DFT results

Task: estimate the r²SCAN result for AgNi2Ca2 (#71).
Answer: C44 23.8 GPa, C55 25.9 GPa and C66 44.3 GPa

Q: What does r²SCAN give for Ga4Zn5Mg2 (#71)?
A: The unscreened free-carrier plasma energy ħω_p is 5.12 eV, the lowest-energy plasmon is 13.00 eV, the plasmonic figure of merit −ε′/ε″ at 633 nm is 0.57, the solar absorptance of an opaque sample is 24 %, the visible light transmittance of a 10 nm film is 9 % and the width of the hyperbolic region is 0.00 eV.

Task: estimate the r²SCAN result for Ag2AuSn2 (P-1).
Answer: mean atoms-in-molecules (AIM) charge on Ag -0.08 e, mean atoms-in-molecules (AIM) charge on Au -0.67 e and mean atoms-in-molecules (AIM) charge on Sn 0.41 e

Q: What does r2SCAN+U give for PuPtPb2O6 (#12)?
A: The volume is 15.5 Å3/atom.

Task: estimate the HSE result for TiTmO3Cl (#12) (remark: 4f levels left out).
Answer: calculated min. direct gap 4.89 eV

Task: estimate the r²SCAN result for SnGaY (#156).
Answer: imaginary part of the interband dielectric function at 3 eV 24 and imaginary part of the interband dielectric function at 5 eV 7.8

Task: estimate the r²SCAN result for SbP3O9 (#9).
Answer: distance between the nearest phosphorus and oxygen atoms 1.47 Å and distance between the nearest antimony and oxygen atoms 2.05 Å

Q: What does r2SCAN+U give for La2NiMnO6 (Fm-3m)?
A: The Mn 3d orbital occupancy per atom is 4.8, the occupied Mn 3d band centre relative to the VBM is -4.32 eV, the O 2p orbital occupancy per atom is 4.9 and the occupied O 2p band centre relative to the VBM is -3.08 eV.

Task: estimate the r2SCAN+U result for Ta2CuLaO7Cl (#123).
Answer: energy above hull (E_hull) 52 meV atom⁻¹, density 6.72 g/cm³ and formation energy E_f calculated with spin–orbit coupling (SOC) -2.863 eV/atom

Q: What does r2SCAN+rVV10 give for ordered Hf0.75Ti0.25Bi (#59)?
A: The plasma frequency ωp is 4.03 eV, the RMS Fermi velocity is 5.19 ×10⁵ m/s, the λ × ρ0 is 16.5 ×10⁻¹⁶ Ω m², the min. plasma freq. is 2.86 eV, the largest principal plasma frequency is 4.55 eV and the product of resistivity and electron mean free path along the most favourable axis is 13.3 ×10⁻¹⁶ Ω m².

Task: estimate the r²SCAN result for Rh2NiCa2 (#71).
Answer: avg. Bader vol. (Ca) 13.9 Å^3, avg. Bader vol. (Ni) 19.4 Å^3 and avg. Bader vol. (Rh) 24.9 Å^3

Task: estimate the r²SCAN result for CrMg5S6 (#12).
Answer: E_f -1.51 eV/atom

Task: estimate the r²SCAN result for CuYOS (#4).
Answer: r2SCAN gap without SOC 2.07 eV

Q: What does r²SCAN give for NbTi2P (#62)?
A: The unscreened free-carrier plasma energy ħω_p is 2.40 eV, the lowest-energy plasmon is 19.71 eV, the solar absorptance of an opaque sample is 42 %, the visible light transmittance of a 10 nm film is 18 %, the width of the hyperbolic region is 0.00 eV and the average interband ε₂ between 800 and 2500 nm is 45.

Q: What does r²SCAN give for Ce2PtGa (Amm2)?
A: The Ce-projected spin moment magnitude from a calculation with spin-orbit coupling is 0.90 μ_B.

Task: estimate the r²SCAN result for Pt2Ni5Co5 (#12).
Answer: E_f -0.04 eV/atom

Q: What does r2SCAN+rVV10 give for SnCrSe3 (#11)?
A: The Cr 3d orbital occupancy per atom is 4.7, the occupied Cr 3d band center relative to the Fermi level is -2.45 eV, the Sn 5s orbital occupancy per atom is 1.6, the occupied Sn 5s band center relative to the Fermi level is -6.79 eV, the Sn 5p orbital occupancy per atom is 1.9 and the Se 4p orbital occupancy per atom is 4.5.

Q: What does r2SCAN + spin-orbit coupling give for magnesium tellurite (#62)?
A: The magnitude of the valence-band spin splitting is 0.00 meV, the VB spin-splitting coefficient α is 0.00 eV Å, the conduction-band spin splitting Δc is 0.00 meV and the conduction-band spin-splitting coefficient α is 0.00 eV Å.

Task: estimate the r²SCAN result for Zn5Ni4Y2 (#69).
Answer: ε′(633 nm) -3.4 and dielectric loss factor ε″ at 633 nm wavelength 15

Task: estimate the r²SCAN result for Al8Pt6Mg (#148).
Answer: volume 16.2 Å3/atom

Task: estimate the r²SCAN result for ZnPdCoZr2 (#11).
Answer: calculated band gap 0.00 eV

Task: estimate the r²SCAN result for La2ZnGa (P4/mmm).
Answer: abs. cross section per particle volume (small sphere in water, 400–700 nm) 16 μm²/μm³ and abs. cross section per particle volume (small sphere in water, 700–1350 nm) 4.2 μm²/μm³

Task: estimate the r²SCAN result for ScNbCo2Sb2 (Pmn21).
Answer: C11 253 GPa, C12 101 GPa, C13 73.9 GPa, C22 248 GPa, C23 74.3 GPa and C33 280 GPa

Q: What does r2SCAN+rVV10 give for lead chloride iodide (#62)?
A: The splitting of the top two valence bands is 0.00 eV.